According to hybrid DFT (HSE06), a (001)-oriented triclinic La2W2O9 surface (terminated by O over O and O, from the bulk band edges) has an E_vac − E_VBM of 8.18 eV.

According to hybrid DFT (HSE06), a (001)-oriented Cd2Sn2SbP3 surface (space group C2) (terminated by a half-occupied layer of Sb over Cd, from the bulk band edges) has an E_vac − E_VBM of 4.72 eV.

At the hybrid DFT (HSE06) level, a (001)-oriented low-temperature orthorhombic La2NiO4 surface (terminated by a half-occupied layer of O over O, from the bulk band edges) shows an E_vac − E_VBM of 5.57 eV.

At the hybrid DFT (HSE06) level, a (001)-oriented Ag2P2O7 surface (space group C2/m) (terminated by a half-occupied layer of Ag over 2 O, from the bulk band edges) shows an E_vac − E_VBM of 8.21 eV.

At the DFT (r2SCAN) level, a (10-11)-oriented 12R-Cs2NaAlF6 surface (terminated by 0.5 F (out of 3 F) over F, from the bulk band edges) shows an E_vac − E_VBM of 7.70 eV.

According to hybrid DFT (HSE06), a (110)-oriented cubic Rb2TiF6 surface (terminated by 2 F over Rb2TiF2, from the bulk band edges) has an E_vac − E_VBM of 10.34 eV.

At the hybrid DFT (HSE06) level, a (110)-oriented Mg2SnO4 surface (space group P4_122) (terminated by a half-occupied layer of Mg over MgO2, from the bulk band edges) shows an E_vac − E_VBM of 7.33 eV.

At the DFT (r2SCAN) level, a (001)-oriented CuTaO3 surface (space group C2/m) (terminated by a half-occupied layer of Cu over O, from the bulk band edges) shows an E_vac − E_VBM of 5.48 eV.

According to hybrid DFT (HSE06), a (11-20)-oriented LiBeSb surface (space group P6_3mc) (terminated by LiBeSb over LiBeSb, from the bulk band edges) has an E_vac − E_VBM of 3.99 eV.

At the hybrid DFT (HSE06) level, a (010)-oriented MnFeSi2O6 surface (space group C2/c) (terminated by a half-occupied layer of Fe over 2 O, from the bulk band edges) shows an E_vac − E_VBM of 6.15 eV.

According to DFT (r2SCAN), the (110) surface of Mg2B24C (space group P-4n2) (ending in half a plane of B over 2 B, from the bulk band edges) has an E_vac − E_VBM of 6.55 eV.

According to DFT (r2SCAN), a (112)-oriented Ge5Si11 surface (space group Cm) (terminated by Ge2Si6 over Ge3Si5, from the bulk band edges) has an E_vac − E_VBM of 5.06 eV.

At the hybrid DFT (HSE06) level, a (100)-oriented BeTe surface (space group F-43m) (terminated by a half-occupied layer of Be over Te, from the bulk band edges) shows an E_vac − E_VBM of 5.43 eV.

At the DFT (r2SCAN) level, a (010)-oriented MgZn3S4 surface (space group Pm) (terminated by Zn2S2 over MgZnS2, from the bulk band edges) shows an E_vac − E_VBM of 6.60 eV.

At the hybrid DFT (HSE06) level, a (010)-oriented Na3VOS3 surface (space group Cmc2_1) (terminated by Na3S3 over VO, from the bulk band edges) shows an E_vac − E_VBM of 5.96 eV.

At the r2SCAN+rVV10 level, a (20-1)-oriented InTeI surface (space group P2_1/c) (terminated by I over Te and In, from the bulk band edges) shows an E_vac − E_VBM of 6.34 eV.

According to r2SCAN+rVV10, the (10-1) surface of TcSbO2F8 (space group P21/c) (ending in O (out of OF2) over O, F (out of OF2), Tc (out of TcF), 2 F, F, 2 F, F (out of TcF), OF (out of OF2), Sb, O, Sb, 2 F (out of OF2) and TcF, from the bulk band edges) has an E_vac − E_VBM of 9.37 eV.

According to DFT (r2SCAN), a (101)-oriented Ag2GaBSe4 surface (space group I-4) (terminated by Se over Ga, from the bulk band edges) has an E_vac − E_VBM of 5.60 eV.

At the r2SCAN+U level, a (100)-oriented Ca2Mn3O8 surface (space group C2/m) (terminated by Ca over 4 O, from the bulk band edges) shows an E_vac − E_VBM of 3.13 eV.

At the DFT (r2SCAN) level, the (010) surface of Zn3BeO4 (space group Pmn21) (ending in O over Zn, from the bulk band edges) shows an E_vac − E_VBM of 6.63 eV.

At the r2SCAN+U level, a (100)-oriented melilite-type Sr2MnSi2O7 surface (terminated by O over Sr, from the bulk band edges) shows an E_vac − E_VBM of 5.63 eV.

At the hybrid DFT (HSE06) level, the (110) surface of Pt3V2S8 (space group Pbam) (ending in Pt over S, S and V, from the bulk band edges) shows an E_vac − E_VBM of 5.54 eV.

At the hybrid DFT (HSE06) level, a (001)-oriented Ca2Fe7O11 surface (space group C2/m) (terminated by a half-occupied layer of O over Fe and O, from the bulk band edges) shows an E_vac − E_VBM of 4.60 eV.

According to hybrid DFT (HSE06), a (100)-oriented HgP2 surface (space group Pna2_1) (terminated by Hg over P, from the bulk band edges) has an E_vac − E_VBM of 5.14 eV.